First-principles data

| formula | case | theory | intrinsic atomic orbital charge on the central Si [e] | intrinsic atomic orbital charge on the leaving As [e] |
|---|---|---|---|---|
| third transition state in the aqueous cleavage of the Si-As bond of Si(OH)3-AsH2 (a cluster model of arsenic-doped silicon) by HF | 3 further explicit waters, etchant at 1 mol/L, associative path; at this point: 2 H transfers | ωB97M-V/SMD//B3LYP-D4 | 2.00 | -0.58 |